DFT results

crystal; space group; case; functional; remark; result
ZnIn2SnP4; I-42m; -; perturbation theory (r²SCAN); -; high-frequency dielectric constant ε∞ used in the AMSET calculation 10.0
ZnIn₂GeN₄; Pc, #7; -; r2SCAN meta-GGA; -; K0 159 GPa
Ba2TiOF6; Cc; -; HSE06 hybrid DFT; -; static dielectric constant ε0 13
Hf₅C₄N; Immm, #71; -; r²SCAN, from the optical spectrum; -; ωp,intra 4.55 eV
Zr₃WN₆ (zirconium tungsten nitride); Iba2, #45; -; HSE06 hybrid DFT; -; calculated band gap 2.4 eV
Li4BeCl6; Cc; -; HSE06 hybrid DFT; -; calculated direct band gap 7.37 eV
Pd5ZnSe; P4/mmm; -; r2SCAN meta-GGA; -; "net transport spin polarization along the majority-spin direction 0.00 %; minimum plasma frequency over all directions 2.59 eV; highest Drude plasma frequency along any direction 3.60 eV; ρ × λ 29.1 10⁻¹⁶ Ω m²; minimum ρλ over the transport axes 22.1 10⁻¹⁶ Ω m²; worst-axis ρλ product 34.7 10⁻¹⁶ Ω m²"
Ca-Ni-Zn compound CaNi₃Zn₂; Cmmm, #65; spin-orbit: if heavy; r2SCAN meta-GGA; -; r2SCAN resistivity of a square wire of width 8 nm at 300 K, including any spin-orbit correction 25.6 μΩ·cm
Tb-Co-Ga compound TbCo₄Ga; Cmmm, #65; -; r2SCAN meta-GGA; 4f levels left out; calculated band gap 0.0 eV
Li3Ni2Al3; P-62m; -; r2SCAN meta-GGA; the magnetic order is undecided; net magnetization 0.0 Bohr magnetons per atom
MnNbCl₆ (manganese niobium chloride); P3̄1c, #163; -; r²SCAN+U; -; volume 27 A^3/atom
MnFe₂Ge₂ (manganese iron germanide); Pmma, #51; (001) face; r2SCAN meta-GGA; -; surface energy per unit area 1.5 J m⁻²
YSc2S3; P-3m1; -; anisotropic Eliashberg theory in r²SCAN; -; anisotropic Eliashberg Tc (r2SCAN) 7.2 K
TeSe₂; C2, #5; -; HSE06 hybrid DFT; -; calculated band gap 1.2 eV
K4LiNb5O15; Pm; -; r²SCANh; without LO-TO splitting; highest optical phonon frequency at Γ 930 1/cm
Ra₂BaO₃ (radium barium oxide); P3̄m1, #164; -; Boltzmann equation in r²SCAN; -; r2SCAN average phonon linewidth-to-frequency ratio at 300 K 13.8 %
Pb-Bi compound Pb₃Bi; Pm3̄m, #221; -; r²SCAN+rVV10; -; volume 31 A^3/atom
Cd₅OS₄; I4̄, #82; temperature: 300; derived from AMSET without the carriers' screening of phonons (r²SCAN's bands fitted to HSE06's, with spin-orbit coupling), and from the phonons' Boltzmann equation (r²SCAN+rVV10); -; peak n-type ZT at 600 K with the lattice thermal conductivity scaled from 300 K 0.086
Sb₂OSeS; C2/m, #12; -; r²SCAN+rVV10; -; volume 23 A^3/atom
Cs₂Pt₃Se₄ (cesium platinum selenide); Fmmm, #69; temperature: 300, mass of: Cs, mass: 204.0; Boltzmann equation in r²SCAN, with Cs's mass set to 204; -; "directionally averaged κL at 300 K from the r2SCAN phonon BTE with one element's mass altered 1.74 W/m-K; lattice thermal conductivity along the most conductive direction at 300 K (BTE, r2SCAN, atomic mass of one element changed) 2.59 W/m-K; minimum over directions of the lattice thermal conductivity κl at 300 K from r2SCAN Boltzmann transport with mass substitution on one element 0.27 W/m-K; r2SCAN-BTE phonon thermal conductivity anisotropy factor (highest/lowest direction) at 300 K after changing the atomic mass of one element 9.56; κ_lat (avg., isotopically pure, 300 K, r2SCAN-BTE, mass of one element modified) 1.76 W/m-K; average phonon linewidth-to-frequency ratio at 300 K from the r2SCAN Boltzmann transport equation with the mass of one element modified 1.45 %"
Ti₆CN₃; P2₁/m, #11; -; r2SCAN meta-GGA; -; K0 214 GPa
K3Ca2SbO6; C2/m; -; r²SCAN0; -; "calculated direct band gap 5.95 eV; D_calc 3.86 g/cm^3; formation energy with respect to competing phases -37 meV per atom"
CuAlTeSe; Cc, #9; -; r2SCAN meta-GGA; -; LTC in the direction of easiest heat flow at 300 K from the phonon Boltzmann equation at the r2SCAN level 7.22 W/m-K
K₄MgCl₆ (potassium magnesium chloride); Im3̄m, #229; -; HSE06 hybrid DFT; -; calculated direct band gap 6.31 eV